Calculated properties

compound, symmetry, method, result
TiAs, P-6m2, MACE-MPA-0 (machine-learned potential), mean atomic volume 17.3 A^3/atom
Cd4Se5TeZn2, "Cm, no. 8", BLYP+D3(BJ), computed bandgap 0.70 eV
F6GaSnTl, "P3, no. 143", DFT-LDA, computed bandgap 3.89 eV
Ba3O6W, "C2/m, no. 12", vdW-DF, ΔEf -3.08 eV atom⁻¹